DFT results

Compound & Space group & Functional & Result \\
\hline
Sn2HfSiO8 & Immm, orthorhombic & DFT (PBEsol) & harmonic average of the effective mass of holes over crystal directions 1.608 m₀; VRH shear modulus G 94.17 GPa; Hill-averaged Young's modulus 245.7 GPa; Voigt-Reuss-Hill Poisson ratio ν_VRH 0.305; longitudinal wave velocity of the polycrystalline aggregate 6.878 km/s; transverse wave speed c_T in a polycrystalline solid 3.644 km/s \\
WBi2O6 & C2/m, monoclinic & DFT (PBEsol) & harmonic average of the effective mass of holes over crystal directions 1.942 m₀ \\